Computed values

[DFT (r2SCAN)] rhombohedral InGa4NAs4 (No. 160), (11-20) surface plane, 3.9 Å film: E_surf = 0.52 J m⁻²
[PBEsol+DMFT] rutile ruthenium dioxide: largest paramagnetic-state d-shell local moment at long times = 0.686 Bohr magnetons, highest instantaneous on-site magnetic moment of the d electrons = 1.671 Bohr magnetons
[r2SCAN+D3(BJ)-ATM] triclinic InGa3PAs3 (No. 1), (010) surface plane, 4.0 Å film: E_vac − E_CBM = 3.56 eV
[PBEsol+DMFT] rhombohedral Ir2CoGa4 (No. 166), Rh dopant on an Ir site, 1 in 8: largest paramagnetic-state d-shell local moment at long times = 0.339 Bohr magnetons, highest instantaneous on-site magnetic moment of the d electrons = 1.437 Bohr magnetons
[DFT (r2SCAN)] Y8Si3Te4Se (R-3m), neutral Y vacancy (next to 3 Si and 3 Te), 32-atom cell, from the pure elements: energy of formation = 4.44 eV
[PET-OMat-S (machine-learned potential)] hexagonal Au3Cu3Ga (No. 176): E_f = -0.08 eV per atom
[DFT (PBEsol)] orthorhombic AuAg12Sn3 (No. 38), Ga dopant on a Sn site (site 1 of 2), 1 in 6: substitution energy = 0.07 eV
[DFT-LDA] orthorhombic MgCd2SSe2 (No. 71): atomic volume = 20.4 Å³/atom